Al5P3As2 (space group R3m) (-2.4% biaxial strain in the (0001) plane) was studied in r²SCAN, where its energy relative to the unstrained cell equals 15.42 meV/atom and its mean in-plane stress, positive in tension equals -4.948 GPa. Hf3GeSn2 (space group P3m1) was studied in HSE06 (remark: without LO-TO splitting), where its highest zone-center phonon equals 220 cm-1. rutile VO2 (space group P42/mnm) was studied in HSE06, where its largest spin moment on one atom equals 0.893 μB. Within PBEsol, ordered SnS0.375Se0.5Te0.125 (space group R3m) is found to have a shear modulus (Hill average) of 31.32 GPa, a Young's modulus (Hill average) of 79.27 GPa, an elastic constant C11 of 97.09 GPa, an elastic constant C12 of 29.81 GPa, an elastic constant C13 of 43.89 GPa and an elastic constant C33 of 78.34 GPa.